Computed values

formula  case  method  remark  smallest-magnitude principal value of the ²⁹Si hyperfine tensor [MHz]  median-magnitude eigenvalue of A(²⁹Si) [MHz]  largest-magnitude principal value of the ²⁹Si hyperfine tensor [MHz]
c-Si  Al(i), charge +2, spin 1/2, about Td symmetry, nucleus: Si with 4 Si at 2.36 to 2.43 Å and 1 Al at 2.77 Å, 2.77 Å from the atom with the most spin, mean of 6 alike  hybrid DFT (HSE06)  the isotropic part lacks core polarization  -22.7  -23.6  -26.2